Simulation summary

[LDA] orthorhombic PtNi5Al6 (space group Cmmm, no. 65): calculated bandgap = 0.00 eV
[HSE06] CsPdBr3 (space group C2/m), (010) surface, 5.4 Å film: calculated bandgap = 3.05 eV